Computed values

A substitutional Si impurity at the Ga site (site 1 of 3) in In3Ga3Al2P8 [Pm] (sublattice concentration 1/6) was studied in DSH (remark: doubtful), where its net spin moment of the cell equals 0.000 μB and its largest spin moment on one atom equals 0.000 μB. Within DFT-LDA, a substitutional Al impurity at the Pb site in Pb2CdS2Se [I4/mmm] (sublattice concentration 1/10) (remark: doubtful: it includes the strain energy of another functional's geometry) is found to have a substitution energy of -0.51 eV.